Simulation summary

PBE+D3(BJ) predicts that a 2D sheet of monoclinic In2SeS (Cm) (1-layer-thick film) has a conduction band minimum below the vacuum level of 4.43 eV.